[DFT-PBEsol] Y2PdGa [No. 123], (110)-oriented surface, film 4.9 angstroms in thickness: E_vac − E_F = 3.34 eV
[AM05] W2Ru3Ir3 [P-6m2], Ta substituting for W (site 1 of 2), 1 in 6: electronic DOS in a window of about ±0.4 eV centered on the Fermi energy = 0.670 states/eV per atom
[DFT-PBEsol] Sc2Al3N5 [Imm2], neutral Al vacancy (site 1 of 2), 50-atom cell: net μ_spin per cell = 3 μ_B, maximum site-projected spin moment = 0.505 μ_B
[DFT (r2SCAN)] Na2LiRh3S6 [R-3]: m_e* = 0.42 m_0
[hybrid DFT (HSE06)] In2S3 [Fddd], (010) surface, 8.0 Å film (remark: doubtful: this method may have relaxed the cell to another structure than the given one): surface energy γ = 0.27 J m⁻²
[DFT-PBEsol] Na2LiRhH6 [No. 225], Mg_Li, 1/4 substitution: lattice parameter along the a axis = 7.240 angstrom, ⟨d⟩ from the doped site to its 6 NNs = 1.950 angstrom, relative variation of the volume per atom = 2.319 %
[DFT (r2SCAN)] Lu5Ir2 [No. 15], (001)-oriented surface, film 7.0 angstroms in thickness: mean nearest-neighbor separation = 2.680 angstrom, film thickness t from the outermost nuclear positions = 5.628 angstrom, separation of the closest pair of atoms = 2.623 angstrom
[DFT-PBEsol] MgNb2Ir3 [No. 123], neutral Ir_Mg, 24-atom supercell: electronic DOS in a window of about ±0.4 eV centered on the Fermi energy = 0.899 states/eV per atom